We ran TPSS on tetragonal PdKCsH2(110) [I4mm] (12.0-Å-thick slab) and found that its calculated direct band gap is 1.534 eV. We ran HSE06 on the (010) surface of Pb4AsI5 [C2/m] (8.9 Å film) and found that its calculated direct band gap is 2.023 eV.